DFT results

At the HSE level, Ti3ReNi2 (P4/mmm) shows a volume of 14 Å³/atom.
According to r²SCAN, Zr3N2 (R-3m) (at 4.5 GPa) has a volume of 14 Å³/atom.
According to r2SCAN+D3(BJ), MgNb₂O₂F₈ (#12) (remark: doubtful) has a hole mass (harmonic mean over directions) of 5.638 m_e.
According to GGA-PBEsol, Y₆Ge₃SeS₂ (#12) has a formation energy of -1.5 eV/atom.
According to r²SCAN, Ta₂V₄C₃N₃ (#156) has a volume of 9 Å³/atom.
According to HSE, NaMgAgF₆ (#149) (remark: doubtful: the cells may be in different spin or electronic states, so their differences needn't come from the stated change) has a calculated band gap of 0.0 eV.
According to GGA-PBEsol, Pb2CdSe2Te (P3m1) (remark: without LO-TO splitting) has a highest zone-center phonon frequency of 146 cm-1.
At the GGA-PBEsol level, Sc₆CoNi₃Zn₂ (#107) (+0.8% (001) biaxial strain) shows a lowest optical phonon at the zone centre (negative if imaginary) of 76.17 cm⁻¹.
According to r²SCAN, Cd₄SSe₃ (#6) (+0.8% (001) biaxial strain) (remark: without LO-TO splitting) has a highest zone-center phonon frequency of 258 cm-1.
According to DFT-LDA, VMo₃ (#225) has an elastic constant C44 of 90.53 GPa, a Poisson's ratio (Hill average) of 0.318, a longitudinal speed of sound in a polycrystal of 6.625 km/s, a transverse speed of sound in a polycrystal of 3.420 km/s and an elastic Debye temperature of 467.8 K.
According to HSE, Ta₃RuN₄ (#164) has a volume of 10 Å³/atom.
According to r²SCAN, Sr₂Au (#58) ((010) plane strained biaxially by +2.4%, remaining dimensions unchanged) has a calculated band gap of 0.0 eV.
At the r2SCAN+D3(BJ) level, ZrMo2S8 (C2/m) (remark: without LO-TO splitting) shows a highest zone-center phonon frequency of 491 cm-1.
According to SevenNet-l3i5 (machine-learned potential), CaScSe₂ (#166) has a lowest optical phonon at the zone centre (negative if imaginary) of 120.4 cm⁻¹.
According to GGA-PBEsol, BaMgS₂O₈ (#148) (remark: without LO-TO splitting) has a highest zone-center phonon frequency of 1142 cm-1.
At the r²SCAN level, BaCaSi4 (C2221) shows a volume of 23 Å³/atom.
At the rVV10 level, Ga2Se2Te (R-3m) (+0.5% biaxial strain in the (0001) plane) shows a density of states within about 0.2 eV of the Fermi level of 0.335 states/eV per atom, an energy relative to the unstrained cell of 0.435 meV/atom and a mean in-plane stress, positive in tension of 0.520 GPa.
At the AM05 level, Ti₂PdPtZn₂In₂ (#115) shows a formation energy of -0.4 eV/atom.
According to r2SCAN+SOC, TiPdCu (#107) has a calculated band gap of 0.0 eV.
According to r²SCAN, PbSn₅Se₆ (#12) has a mean distance from the Se site to its 6 nearest neighbours of 3.021 Å.
At the MACE-MPA-0 (machine-learned potential) level, Ni₅InTe (#123) shows an elastic constant C44 of 63.35 GPa, a Poisson's ratio (Hill average) of 0.344, a longitudinal speed of sound in a polycrystal of 4.780 km/s, a transverse speed of sound in a polycrystal of 2.329 km/s and an elastic Debye temperature of 320.8 K.
At the MS-PBEl level, KAlSe₂ (#122) shows a formation energy of -1.2 eV/atom.
At the rVV10 level, Pt₃VSe₂Te₆ (#156) (remark: without LO-TO splitting) shows a highest zone-center phonon frequency of 251 cm-1.
At the GGA-PBEsol level, SnGe2SiTe8 (P-4) shows a formation energy of 0.0 eV/atom.
At the WC level, La₃Tl₃S₃TeSe₂ (#8) (remark: doubtful: it includes the strain energy of another functional's geometry) shows an energy of mixing from LaTlSSe and LaTlSTe in the R3m structure of 3.796 meV/atom.
According to PET-OMAD-S (machine-learned potential), Pb₆ZnS₂Se₅ (#160) has a volume of 33 Å³/atom.
At the SevenNet-l3i5 (machine-learned potential) level, Na₂In₂Se₃Te (#5) shows a highest zone-centre vibration of the computed cell of 193.9 cm⁻¹.
According to r²SCAN, YScAg₂ (#123) has a volume of 22 Å³/atom.
According to rev-vdW-DF2, Sr₂AgHg (#38) (remark: without LO-TO splitting) has a highest zone-center phonon frequency of 117 cm-1.
At the r2SCAN+rVV10+SOC level, Mg₅ZnS₃Se₃ (#146) shows a calculated band gap of 3.0 eV.
At the Tersoff (force field) level, Si₃C (#12) (-1.5% (001) biaxial strain) shows a volume of 14 Å³/atom.
At the AM05 level, BaIn₂S₂Se₂ (#66) shows a hole mass (harmonic mean over directions) of 0.677 m_e.